Calculated properties

When a sheet of Sb2Se3 is calculated with PBE, the lattice constant a is 4.035 Å, the lattice constant b is 10.57 Å, the mean distance to the nearest neighbour is 2.696 Å, the height between the outermost atoms is 5.824 Å and the mean distance from Se to its nearest neighbour is 2.708 Å.
When substitutional iron on the nickel site in CoPt₂NiSi₄ (space group Pm) (sublattice concentration 1/4) is calculated with r2SCAN, the lattice constant a is 5.305 Å, the lattice constant b is 3.401 Å, the lattice constant c is 5.885 Å, the mean distance from the doped site to its 10 nearest neighbours is 2.512 Å and the change in volume per atom is -0.243 %.
We ran r2SCAN+D3(BJ) on Si substituting for Ga in GaBP2 (space group R3m) (1 in 7) and found that its lattice constant a is 3.484 Å, its lattice constant c is 17.57 Å, its mean distance from the doped site to its 4 nearest neighbours is 2.209 Å and its change in volume per atom is -1.454 %.
We ran PBEsol on Ta₂O₅ (space group Pmmn) and found that its lattice constant a is 3.845 Å, its lattice constant b is 13.02 Å, its lattice constant c is 3.865 Å, its density is 7.585 g/cm³, its mean distance to the nearest neighbour is 1.935 Å and its shortest distance between two atoms is 1.903 Å. As measured, Ta2O5 (phase not stated) has a density of 7.93 g/cm³ (298 K).
When PtNiSi₂ (space group Pmn2₁) is calculated with PBE, the lattice constant a is 3.506 Å, the lattice constant b is 5.409 Å, the lattice constant c is 5.857 Å, the density is 9.268 g/cm³, the mean distance to the nearest neighbour is 2.367 Å and the shortest distance between two atoms is 2.363 Å.
When Ni substituting for Co (next to 2 Co, 2 Fe and 8 Pt) in FeCoPt2 (space group Cmmm) (25% Ni) is calculated with PBEsol, the lattice constant a is 5.361 Å, the lattice constant b is 29.39 Å, the lattice constant c is 2.680 Å, the mean distance from the doped site to its 12 nearest neighbours is 2.650 Å and the change in volume per atom is -0.143 %.
We ran PBE on a 2D sheet of SnGeS₂Se₂ and found that its lattice constant a is 3.664 Å, its lattice constant b is 12.67 Å, its mean distance to the nearest neighbour is 2.538 Å, its height between the outermost atoms is 3.205 Å and its mean distance from Se to its 3 nearest neighbours is 2.634 Å.
When SbBr3 (space group C2/m) is calculated with PBE+D3(BJ), the lattice constant a is 6.981 Å, the lattice constant b is 12.10 Å, the lattice constant c is 6.812 Å, the density is 4.431 g/cm³, the mean distance to the nearest neighbour is 2.824 Å and the β of the conventional cell is 109.7 °. In experiments on SbBr3 (phase not stated), the density is 4.35 g/cm³ (298 K).
We ran r2SCAN on Cd3Se2Te (space group Cmc21) and found that its lattice constant a is 13.31 Å, its lattice constant b is 7.675 Å and its lattice constant c is 7.248 Å.
When substitutional boron on the nitrogen site in Hf₃CN₂ (space group P3̄m1) (sublattice concentration 1/8) is calculated with r2SCAN, the lattice constant a is 3.242 Å, the lattice constant c is 7.924 Å, the mean distance from the doped site to its 6 nearest neighbours is 2.292 Å and the change in volume per atom is 1.725 %.